Task: estimate the hybrid DFT (HSE06) result for In2S3 [R-3c] (-2% biaxial strain in the (11-20) plane).
Answer: minimum optical phonon frequency ω$_{min}$ at the Γ point (imaginary modes negative) 64.28 cm-1

Task: estimate the DFT (PBEsol) result for orthorhombic MnNiIrPt [Pmmm] (at the lattice parameters of VNiIrPt).
Answer: minimum optical phonon frequency ω$_{min}$ at the Γ point (imaginary modes negative) 117.2 cm-1

Task: estimate the DFT-LDA result for cubic BaNbO$_3$.
Answer: minimum optical phonon frequency ω$_{min}$ at the Γ point (imaginary modes negative) 134.8 cm-1

Q: What does DFT (r2SCAN) give for GaIn4P2As3 [Imm2] (+3% biaxial strain in the (001) plane)?
A: The minimum optical phonon frequency ω$_{min}$ at the Γ point (imaginary modes negative) is 48.64 cm-1.